First-principles data

compound, symmetry, system, theory, remark, result
Sr2TiTaO6, P4/mmm, -, DFT (LDA), -, E_f -3.4 eV atom⁻¹
SnIn₃Ag₃Sb, Pmm2, -, PET-OMAD-S (machine-learned potential), -, volume per atom 23 Å³/atom
Ga₉Pt₂Y₃, Immm, "+1% (100) biaxial strain, out-of-plane dimension fixed", DFT-PBE, -, electronic DOS in a window of about ±0.4 eV centered on the Fermi energy 0.341 states/eV per atom; E(ε) − E(0) 2.054 meV per atom; ⟨σ_∥⟩ (tension positive) 1.959 GPa
PtZrSe₂Te₂, -, "two-dimensional (2D) nanosheet, +3% in-plane biaxial strain", HSE06@PBE, doubtful, ionisation energy 5.3 eV